Computed values

[r²SCAN+D4] rhombohedral Zr2PSe2 (space group R-3m): interlayer slip barrier per unit area = 1.99 meV/Å², interlayer slip barrier (harder-to-shear interface if there are two) = 1.99 meV/Å²
[r²SCAN+D4] rhombohedral UNBr (uranium nitride bromide) (space group R-3m): interlayer slip barrier per unit area = 0.97 meV/Å², interlayer slip barrier (harder-to-shear interface if there are two) = 0.97 meV/Å²